Formula & Space group & Functional & Remark & Result \\
\hline
Cs2Au2TeSe5 & C2 & DFT (PBEsol) & - & harmonic average of the effective mass of holes over crystal directions 0.462 m0; Voigt–Reuss–Hill shear modulus 7.63 GPa; E$_{VRH}$ 19.93 GPa; frequency of the highest optical mode at Γ in the computed cell 231.7 cm-1; E$_{mix}$ (ref. CsAuSe$_3$ and CsAuTe$_3$, both C2/c) -3.773 meV atom⁻¹; Voigt-Reuss-Hill Poisson ratio ν$_{VRH}$ 0.306 \\
Cu$_2$CdSiS$_2$Te$_2$ & C2 & BEEF-vdW & - & harmonic average of the effective mass of holes over crystal directions 0.244 m0; Voigt–Reuss–Hill shear modulus 22.65 GPa; E$_{VRH}$ 59.48 GPa; Voigt-Reuss-Hill Poisson ratio ν$_{VRH}$ 0.313; polycrystalline longitudinal sound velocity 4.080 km s⁻¹ \\
Li3SeO4F & P-43m & r2SCAN meta-GGA & doubtful & harmonic average of the effective mass of holes over crystal directions 3.832 m0 \\
AuTaO$_3$ & R-3c & r2SCAN meta-GGA & - & harmonic average of the effective mass of holes over crystal directions 1.260 m0 \\
ZrPbPtS$_6$ & P3m1 & r²SCAN+rVV10 & - & harmonic average of the effective mass of holes over crystal directions 1.923 m0 \\
MgCdSn$_2$O$_6$ & R3 & DFT-LDA & - & harmonic average of the effective mass of holes over crystal directions 1.931 m0 \\
BeZn$_3$O$_4$ & P-4m2 & r²SCAN+D3(BJ) & - & harmonic average of the effective mass of holes over crystal directions 0.742 m0 \\
ZnInGaTe2Se2 & C2 & r2SCAN meta-GGA & - & harmonic average of the effective mass of holes over crystal directions 0.244 m0; frequency of the highest optical mode at Γ in the computed cell 224.4 cm-1; E$_{mix}$ (ref. ZnIn$_2$Te$_2$Se$_2$ and ZnGa$_2$Te$_2$Se$_2$, both C2) 8.334 meV atom⁻¹ \\
Rb$_3$SeO$_4$F & P-43m & r2SCAN meta-GGA & doubtful & harmonic average of the effective mass of holes over crystal directions 3.734 m0 \\
Mg2HgZn5Te8 & P3m1 & PBEsol+D3(BJ) & - & harmonic average of the effective mass of holes over crystal directions 0.265 m0 \\
MgPb2SnS4 & C2/m & r2SCAN meta-GGA & - & harmonic average of the effective mass of holes over crystal directions 0.265 m0 \\
Sc4InGaN6 & P2/m & LMBJ & - & harmonic average of the effective mass of holes over crystal directions 0.481 m0 \\
Ba2Y2Ag2SeS5 & Cm & TM & - & harmonic average of the effective mass of holes over crystal directions 0.557 m0 \\
Cs3TaSeTe3 & R3m & mBJ & - & harmonic average of the effective mass of holes over crystal directions 1.493 m0 \\
Ba$_2$AgAs & R-3m & DFT (PBEsol) & - & harmonic average of the effective mass of holes over crystal directions 1.371 m0; Voigt–Reuss–Hill shear modulus 11.74 GPa; E$_{VRH}$ 30.06 GPa; elastic constant C$_{11}$ 43.18 GPa; elastic constant C$_{12}$ 14.13 GPa \\
Mg$_3$SeO$_2$ & Cmc2$_1$ & r²SCAN-L & - & harmonic average of the effective mass of holes over crystal directions 2.013 m0 \\